DFT results

AlGa3O6 [R3] was studied in SevenNet-0 (machine-learned potential), where its highest Gamma-point phonon wavenumber of the calculated cell equals 663.0 cm⁻¹ and its ΔH_mix relative to Al2O3 (R-3c) and Ga2O3 (R-3c) equals 2.525 meV atom⁻¹. Within PET-MAD-S 1.6+D3(BJ) (machine-learned potential), AsBiSb2SeTe5 [Cm] is found to have a highest Gamma-point phonon wavenumber of the calculated cell of 191.2 cm⁻¹ and a ΔH_mix relative to BiSb3SeTe5 (Cm) and BiAs3SeTe5 (Cm) of 15.12 meV atom⁻¹. Within PBE+D3(BJ), CdSe4Zn3 [P-43m] is found to have a highest Gamma-point phonon wavenumber of the calculated cell of 229.1 cm⁻¹ and a ΔH_mix relative to CdSe (F-43m) and ZnSe (F-43m) of 6.832 meV atom⁻¹. A 2D slab of Ga2SeTe was studied in DFT (r2SCAN), where its highest Gamma-point phonon wavenumber of the calculated cell equals 293.1 cm⁻¹. AgLi2NaS2 [P-4m2] was studied in DFT (LDA), where its highest Gamma-point phonon wavenumber of the calculated cell equals 366.4 cm⁻¹ and its ΔH_mix relative to LiAgS (F-43m) and LiNaS (F-43m) equals 5.335 meV atom⁻¹. Within GFN1-xTB (tight binding), C [Fd-3m] is found to have a highest Gamma-point phonon wavenumber of the calculated cell of 1320 cm⁻¹. Within MACE-MPA-0 (machine-learned potential), Ag4BaO4Sr [I-4m2] is found to have a highest Gamma-point phonon wavenumber of the calculated cell of 503.9 cm⁻¹. Within PET-OMat-S (machine-learned potential), HfO4W [P-421m] (remark: doubtful: it relaxed to a cell whose proportions differ from the given one's by over 8%) is found to have a highest Gamma-point phonon wavenumber of the calculated cell of 746.2 cm⁻¹. Within PET-OMat-S+D3(BJ) (machine-learned potential), As4S4TeSe [Imm2] (remark: doubtful: it relaxed to a cell whose proportions differ from the given one's by over 8%) is found to have a highest Gamma-point phonon wavenumber of the calculated cell of 374.3 cm⁻¹ and a ΔH_mix relative to As2S2Te (I41md) and As2S2Se (I41md) of 1.182 meV atom⁻¹. Within Stillinger-Weber (force field), ZnCd3Te4 [P-43m] is found to have a highest Gamma-point phonon wavenumber of the calculated cell of 249.2 cm⁻¹ and a ΔH_mix relative to CdTe (F-43m) and ZnTe (F-43m) of 7.734 meV atom⁻¹. BaO6SnSrZr [I-4] was studied in MACE-MPA-0 (machine-learned potential), where its highest Gamma-point phonon wavenumber of the calculated cell equals 715.5 cm⁻¹ and its ΔH_mix relative to Sr2ZrSnO6 (I4/m) and Ba2ZrSnO6 (I4/m) equals 9.380 meV atom⁻¹. MoO6W [P4mm] was studied in PET-OMat-S (machine-learned potential), where its highest Gamma-point phonon wavenumber of the calculated cell equals 962.6 cm⁻¹. Ga4In4SSe6Te [Amm2] was studied in MACE-MPA-0 (machine-learned potential), where its highest Gamma-point phonon wavenumber of the calculated cell equals 306.0 cm⁻¹. Within DFT (PBEsol), Ba3O12Sn2SrZr2 [I4mm] is found to have a highest Gamma-point phonon wavenumber of the calculated cell of 813.5 cm⁻¹. Within GFN1-xTB (tight binding), C3Ge [P-4m2] is found to have a highest Gamma-point phonon wavenumber of the calculated cell of 1013 cm⁻¹. Within r2SCAN+D3(BJ)-ATM, rock salt ClLi is found to have a highest Gamma-point phonon wavenumber of the calculated cell of 245.1 cm⁻¹. Within DFT (PBE), BaO6PbSnZr [F-43m] is found to have a highest Gamma-point phonon wavenumber of the calculated cell of 755.1 cm⁻¹. BeMg3O4 [Cm] was studied in DFT (PBE), where its highest Gamma-point phonon wavenumber of the calculated cell equals 690.8 cm⁻¹. Within DFT (r2SCAN), Cd3S2Te2Zn [Cmm2] is found to have a highest Gamma-point phonon wavenumber of the calculated cell of 259.6 cm⁻¹ and a ΔH_mix relative to Cd3ZnTe4 (P-43m) and Cd3ZnS4 (P-43m) of 43.77 meV atom⁻¹. Hf3O8Sn [I-42m] was studied in MACE-MPA-0+D3(BJ) (machine-learned potential), where its highest Gamma-point phonon wavenumber of the calculated cell equals 715.3 cm⁻¹. Within DFT (PBEsol), I6Rb2Sn [Fm-3m] is found to have a highest Gamma-point phonon wavenumber of the calculated cell of 161.3 cm⁻¹. Within DFT (r2SCAN), BaO6SrTiZr [F-43m] is found to have a highest Gamma-point phonon wavenumber of the calculated cell of 814.2 cm⁻¹. Within DFT (PBEsol), Cd2HgZn3Se3Te3 [P31m] is found to have a highest Gamma-point phonon wavenumber of the calculated cell of 193.4 cm⁻¹ and a ΔH_mix relative to HgZnSeTe (P3m1) and CdZnSeTe (P3m1) of 0.246 meV atom⁻¹. Cs2NbO6Sb [Fm-3m] was studied in DFT (LDA), where its highest Gamma-point phonon wavenumber of the calculated cell equals 727.4 cm⁻¹. In4Sb3As [P-43m] was studied in r2SCAN+D4 (remark: doubtful), where its highest Gamma-point phonon wavenumber of the calculated cell equals 189.8 cm⁻¹. BiLa2Pt2Sb [P-4m2] was studied in MACE-MPA-0+D3(BJ) (machine-learned potential), where its highest Gamma-point phonon wavenumber of the calculated cell equals 148.7 cm⁻¹ and its ΔH_mix relative to LaPtBi (F-43m) and LaPtSb (F-43m) equals -0.918 meV atom⁻¹. Within MACE-MPA-0 (machine-learned potential), pyrochlore Hf2La2O7 [Fd-3m] is found to have a highest Gamma-point phonon wavenumber of the calculated cell of 718.1 cm⁻¹. O6Sr2TiZr [Fm-3m] was studied in DFT (LDA), where its highest Gamma-point phonon wavenumber of the calculated cell equals 869.4 cm⁻¹. Within DFT (r2SCAN), F6Rb2Zr [P-3m1] is found to have a highest Gamma-point phonon wavenumber of the calculated cell of 578.3 cm⁻¹. Within DFT (PBE), K3OS2 [P3] is found to have a highest Gamma-point phonon wavenumber of the calculated cell of 680.8 cm⁻¹. Within DFT (PBE), BaO6SrZr2 [I4mm] is found to have a highest Gamma-point phonon wavenumber of the calculated cell of 792.5 cm⁻¹. Pb2SSe [P4/mmm] was studied in PET-OMAD-S (machine-learned potential), where its highest Gamma-point phonon wavenumber of the calculated cell equals 92.47 cm⁻¹ and its ΔH_mix relative to PbS (Fm-3m) and PbSe (Fm-3m) equals 11.04 meV atom⁻¹.